DFT results

Q: What does GGA-PBE give for O2Ti (Fd-3m) (+2.4% biaxial strain in the (001) plane, other dimensions held)?
A: The m_e* is 0.98 mₑ.
Experimentally, unstrained O2Ti (anatase, I41/amd) has an electron mass of 1 m_e (approximate).

Q: What does MACE-MPA-0 (machine-learned potential) give for a 2D sheet of NbS4V (-1% uniaxial strain along a shortest lattice vector)?
A: The strain energy per atom is 0.950 meV per atom and the uniaxial stress (tension positive) is -1.004 N/m.

Q: What does r²SCAN give for BaO6PbZr2 (I4mm) (+1.6% biaxial strain in the (001) plane)?
A: The calculated min. direct gap is 3.792 eV.

Task: estimate the SevenNet-0 (machine-learned potential) result for As2BaMn2 (I4/mmm) (+3% biaxial strain in the (110) plane).
Answer: atomic volume 22.0 Å3/atom

Q: What does PBEsol+SOC give for Se (Pm-3m)?
A: The density of states N(E) averaged over approximately E_F ± 0.2 eV is 0.506 states/eV per atom and the mean Fermi speed is 15.19 10⁵ m/s.

Task: estimate the PET-OMAD-S (machine-learned potential) result for BiPt2 (P4/nmm) (-1% biaxial strain in the (100) plane).
Answer: strain energy per atom -0.064 meV per atom and average in-plane normal stress (+ tensile, − compressive) 0.044 GPa

Q: What does GGA-PBE give for ilmenite NaSbO3 (R-3)?
A: The m_e* is 0.39 mₑ.

Task: estimate the GGA-PBEsol result for Ti2Ta2NbNi5 (P4/mmm).
Answer: atomic volume 13.4 Å3/atom

Task: estimate the HSE result for Ge4S7Se (P3m1) (+2% biaxial strain in the (0001) plane).
Answer: calculated min. direct gap 1.315 eV

Q: What does GGA-PBEsol give for Co9TaTiW (P3m1) (-2.4% uniaxial strain along [0001])?
A: The density of states N(E) averaged over approximately E_F ± 0.4 eV is 1.054 states/eV per atom, the strain energy per atom is 10.22 meV per atom and the uniaxial tensile stress (negative in compression) is -12.06 GPa.

Task: estimate the GGA-PBEsol result for N8Nb3Ta3V2 (P3m1) (-2.4% biaxial strain in the (0001) plane, other dimensions held).
Answer: calculated energy gap 0.00 eV

Q: What does PET-MAD-S 1.6 (machine-learned potential) give for GaAlAs2 (Pmc21)?
A: The ΔE vs. Pmn21 order is 0.766 meV per atom.

Q: What does r²SCAN give for C4Si3Sn (P-43m) (-0.8% uniaxial strain along [111]) (remark: without LO-TO splitting)?
A: The highest-frequency Γ mode without LO–TO splitting is 813 cm⁻¹.

Task: estimate the HSE06@PBE result for Ba3S6W (Fm-3m).
Answer: calculated energy gap 0.97 eV

Task: estimate the r²SCAN result for B1 CHf (+2% biaxial strain in the (001) plane).
Answer: atomic volume 12.8 Å3/atom

Task: estimate the GGA-PBEsol result for a 2D sheet of MoO8V2.
Answer: hole conductivity effective mass (directional harmonic mean) 7.348 mₑ